Calculated properties

| Formula | Space group | System | Theory | Remark | Result |
|---|---|---|---|---|---|
| aqueous conversion of [Zr(H3SiO4)2(OH)3(H2O)]⁻ (distorted octahedral, singlet, ligand bound by 2 O, protonated at O ×6) to [Zr(H3SiO4)2(OH)3]⁻ (trigonal bipyramidal, singlet, ligand bound by 2 O, protonated at O ×6) | - | balanced by liquid water; ligand, in any protonation state: silicate | PBE0-D3(BJ)/SMD//B3LYP-D4 with no outer waters | not checked against measurements | ΔG° at 25 °C -3.3 kJ/mol |
| bare (111)-oriented iridium surface | - | Si atom (bonded to 2 H and 2 N) of intact adsorbed SiH2(NEt2)2, θ = 0.63 nm⁻² | r2SCAN+rVV10 | at best metastable, as a reacted form is lower | silicon–hydrogen bond length 1.48 Å; length of the shortest silicon–nitrogen bond 1.73 Å; Si-N bond length (max) 1.75 Å; height along the surface normal, measured from the adsorbate-free slab's topmost heavy atom 4.5 Å |
| tin on the gallium site with added hydrogen near the interface of a-HfO2 on a-InGaZnO4 | - | 1.2 Å into the a-InGaZnO4 from interface 1 | HISS | one site in one model; includes a wider rearrangement of the stack; an unsure charge correction; not checked against measurements | dissociation energy for release of a free H atom, defect charge q = +1 in both initial and final states 0.91 eV; binding energy with respect to atomic H (positive = exothermic binding) at E_F = E_V of amorphous InGaZnO4 6.11 eV; dissociation energy for release of a free H atom, E_F at midgap of a-InGaZnO4 4.33 eV; E_bind of H (isolated-atom reference, positive = stable against loss of the atom), E_F at the amorphous InGaZnO4 CBM 2.55 eV |
| amorphous In-Ga-Zn-O (In:Ga:Zn = 4:1:1) | - | O atom (bonded to 1 In and 2 Zn; 3.85 Å from the defect) at interstitial H (charge +1; as a hydroxyl; nearest metals Ga at 2.7 Å, Ga at 2.7 Å, In at 2.8 Å, In at 2.8 Å and In at 3.0 Å) | LAK on r2SCAN geometries | such values missed their lab check; a learned potential made the glass | ¹⁷O quadrupole coupling constant (C_Q) 4.92 MHz |
| bare Rh(111) | - | ordered monolayer of the thiol C6H6S (R-SH → RS* + ½ H2, R = phenyl) | BEEF-vdW on rev-vdW-DF2 geometries | not checked against measurements; a small difference, which magnifies errors; at one density or more, a ring has leant over, and binds through its carbons | reaction energy per additional molecule as coverage goes from 3.22 to 4.02 nm⁻² (negative if favourable) -1.3 eV; reaction energy per additional molecule as coverage goes from 4.02 to 4.60 nm⁻² (negative if favourable) -2.5 eV |
| tetragonal PbTiO3 | P4mm | Pt on Pb's site | DFT (r2SCAN) | - | nearest-neighbor Pt-O distance (charge state +2) 1.91 Å; Pt off-site displacement, q = +2 0.70 Å; nearest-neighbor Pt-O distance (charge state +1) 1.93 Å; Pt off-site displacement, q = +1 1.33 Å; nearest-neighbor Pt-O distance (charge state 0) 2.01 Å; Pt off-site displacement, q = 0 1.49 Å |
| gas-phase ion-pair formation e⁻ + TeMePh → TePh⁻ + CH3⁺ + e⁻ | - | - | ωB97M-V//ωB97X-D3(BJ) | not checked against measurements | thermodynamic threshold energy at 0 K 9.83 eV |
| wurtzite GaN | P63mc | interstitial Mo, charge +2, spin 1, about Cs symmetry, nucleus: Ga with 4 N at 1.93 to 1.96 Å, 3.88 Å from the atom with the most spin | hybrid DFT (HSE06) | - | nuclear quadrupole coupling constant (NQCC) of gallium-69 5.25 MHz; electric field gradient asymmetry parameter 0.32; net unpaired spin inside the atomic Voronoi polyhedron 0.013 electrons; local s-channel spin population (PAW-sphere projection) 0.003 electrons; N_p↑ − N_p↓ in the atom's PAW sphere 0.005 electrons; d-projected spin magnetization within the atom's PAW sphere 0.003 electrons |
| reaction Ru(acac)3(g) + 2 Al(CH3)3(g) → RuAl(s) + Al(acac)(CH3)2(g) + 5/2 CHCCCH(g) + 4 CO(g) + 21/2 H2(g) | - | acac: acetylacetonate | rev-vdW-DF2 | this method missed its lab check, putting depositions too far uphill | electronic reaction energy ΔE_r 15.47 eV; ΔG_rxn (200 °C, each gas at 1 bar) 3.45 eV; ΔG_rxn (300 °C, each gas at 1 bar) 1.45 eV; ΔG_rxn (400 °C, each gas at 1 bar) -0.58 eV |
| hydroxylated β-Ga2O3(010) surface with 5.8 terminal and 5.8 bridging OH groups per nm² | - | surface Ga atom (bonded to 4 O, and to O of the adsorbate; 1.9 Å below the adsorbate-free surface's top heavy atom) beside the adsorbed product of the step OH* + MeOH → OMe* + H2O, θ = 0.73 nm⁻² | HSE06 ΔSCF on r2SCAN+rVV10 geometries | its lab check passed, but had no case like this; the product may have lower forms | Ga 2p3/2 core-level shift with respect to the substrate line 0.06 eV |
| InAl3P4 | P-43m | Ca on In's site, an ordered alloy | r2SCAN with HSE06 band edges + a polaron self-interaction correction | not converged with the cell's size; may be too deep; the host's gap may be too narrow; this method missed its lab check | (0/-1) defect level above the top of the valence band 0.57 eV; (0/-1) defect level below the bottom of the conduction band 1.83 eV |
| regular Ga-O bond near the interface of an amorphous SiO2 film on β-Ga2O3(-201) | - | 0.0 Å into the β-Ga2O3 from interface 1, total charge 0, reaction: Ga-O + HCl → Ga-Cl + H-O | r2SCAN + transition-state theory with a kT/h prefactor | one path at one site in one model; the bonds that change differ from those named; not checked against measurements | order of magnitude, log10(k/s⁻¹), of the forward rate with zero-point vibrational energy correction at 125 °C -3.8; order of magnitude, log10(k/s⁻¹), of the forward rate with zero-point vibrational energy correction at 400 °C 3.3; log10 of the reverse-reaction rate per second with zero-point vibrational energy correction, 125 °C -4.9; log10 of the reverse-reaction rate per second with zero-point vibrational energy correction, 400 °C 2.6 |
| monoclinic (P21/c) ZrO2 with Sn on 6.25% of the cation sites | - | clamped to the polar phase's (001) plane at 0% biaxial strain, in its own lowest orientation, one quasi-random Zr30Sn2O64 cell | DFT (r2SCAN) | not checked against measurements | shortest pseudocubic lattice parameter 5.068 Å; pseudocubic lattice parameter b_pc, with a_pc ≤ b_pc ≤ c_pc 5.297 Å; longest pseudocubic lattice parameter 5.302 Å |
| thermal ALD of NiSi on Ni/Si-terminated NiSi(111) from NiCp(NO), then Si2Cl6, then H2 | - | doses: 10 Pa for 2 s then 100 Pa for 10 s then 100 Pa for 10 s, with 5 s purges | a mean-field microkinetic model on RPBE//rev-vdW-DF2 (worse than guessing on published processes) | this model missed its lab check; the model has no sink for the precursor's carbon, so any that stays limits growth; saturation is unsure, as dense layers rebuild the surface; no growth of NiSi, with solid SiO2 favoured; that may be false, as this functional puts deposition too far uphill | net Ni deposition per ALD cycle at 100 °C 0.0080 atoms/nm²; net Si deposition per ALD cycle at 100 °C 0.00 atoms/nm² |
| •In≡P2O dangling bond with an added F, near the HfO2/InP(001) interface with In termination | - | in InP, 1.0 Å from the lower cation-terminated InP(001)/HfO2 interface (no. 2) | HISS | one site in one model; shallow levels aren't counted; a lower structure may be missing; the passivant doesn't stay bonded at the defect; the defect moves or rebonds away from this site; its depth differs with its charge | equilibrium trap charge state with the Fermi level at E_v of InP 2 e; most stable defect charge when the Fermi energy is at the bottom of the InP conduction band 0.00 e |
| aqueous oxidation of the Si-H bond of Si(OSiH3)3-H (a cluster model of silicon's native oxide) by Cl2 | - | one-step oxidation pathway at c_etchant = 1 M, model with 3 additional explicit H₂O | LC-ωPBE-D3(BJ)/SMD//B3LYP-D4 | this method missed its lab check; the change with temperature is unreliable | log₁₀(k_TST/s⁻¹) per bond (80 °C, [etchant] = 1 M) 4.2 |
| freestanding (101)-oriented Hf0.5Zr0.5O2 thin film 8 cation layers thick, cut from the ferroelectric orthorhombic Pca2_1 phase | - | polarization along c, alternating Hf and Zr planes, 1 O per 37 Å² cell on each surface replaced by 2 Cl each | LDA on r2SCAN+rVV10 geometries | not checked against measurements; includes the effect of the field from its faces' net charge; it may have no barrier to the lower form; only metastable | slab excess energy over the bulk crystal and isolated HCl and H2O at 0 K, divided by the combined area of both faces 0.896 J/m^2; formation energy relative to bulk monoclinic P21/c and gas-phase HCl and H2O at 0 K 300.6 meV per cation |
| cubic gold dialuminide | #225 | Au-site Ag (Ag_Au), element-rich limits at μ_i = μ_i(pure element) or where a vacancy formation energy reaches zero, other compounds neglected | PBEsol on r2SCAN geometries | not checked against measurements | solution energy of Ag under Au-rich conditions, relative to bulk Ag 1.29 eV; solution energy of Ag under Al-rich conditions, relative to bulk Ag -0.07 eV |
| O interstitial near SiO2 on both polar faces of Al0.25Ga0.75N | - | 0.5 Å into the amorphous SiO2 from interface 2, the N face, (000-1), of Al0.25Ga0.75N against SiO2, bonded to 1 Ga + 1 Si at charge +2, bonded to 1 Ga + 1 Si at charge -2 | hybrid DFT (HSE06) | one site in one model; a metastable level; the defect moves or rebonds away from this site; its depth differs with its charge; this method missed its lab check | Fermi level position above the Al0.25Ga0.75N VBM where the stable charge state changes between 0 and -1 3.60 eV; conduction band minimum of Al0.25Ga0.75N minus the (0/-1) charge transition level 0.12 eV; 0/-1 CTL referenced to the VBM of amorphous SiO2 4.45 eV; (0/-1) charge transition level below the CBM of amorphous SiO2 3.02 eV |
| ZnO (space group P6_3mc) doped with 5.9×10²⁰ cm⁻³ of P replacing 1.39% of the Zn atoms | - | non-SOC calculation, ordered array of charge-neutral dopants, undoped r2SCAN cell parameters, dopant point group 3m | TASK on r2SCAN geometries | not checked against measurements; the Fermi level is uncertain | height of the Fermi level above the conduction band bottom 1.417 eV |
| Ge(OH)F2-SiH3 in water | - | reactant state, dash marks the bond to be attacked | B3LYP-D4/C-PCM | - | Ge(central)–Si(leaving) bond length 2.403 Å |
| the reaction Al(CH3CH(CH2)CH3)3* → Al(CH3CH(CH2)CH3)2* + CH3CH(CH2)CH3* on Al/Sc-terminated Al3Sc(111) precovered with 6.9 Br per nm² | - | 2.03 nm² cell | rev-vdW-DF2 | this method missed its lab check on clean surfaces' barriers | E_a from the adsorbed reactant 1.10 eV; energy of the activated complex relative to the reactant in the gas phase 0.32 eV |
| rhombohedral IGZO | #160 | Ga-site Hf (Hf_Ga), ordered host, 1×10²⁰ defects per cm³ in charge state +1, excluding free-carrier scattering | r2SCAN + T-matrix and Boltzmann transport | this method missed its lab check on dopants that give free carriers; the real, disordered material conducts heat much less well | ⟨τ_ph-def⁻¹⟩ at 1.5 THz (mass difference only) 1.8 ns⁻¹ |
| amorphous phase of MgAl2O4 | - | one He atom, at one cell's bottleneck, in a ring of 3 Al, 1 Mg and 4 O atoms, centred 1.68 Å from the nearest atom of the undisturbed glass, closest contact He to Al 1.93 Å | rev-vdW-DF2 on r2SCAN+rVV10 geometries | not checked against measurements; a learned potential made the glass | permeation barrier (highest point on the lowest-barrier path through the glass, relative to the free gas) 1.65 eV; energy barrier for diffusion along the easiest path through the glass (highest point minus lowest-energy site) 1.33 eV |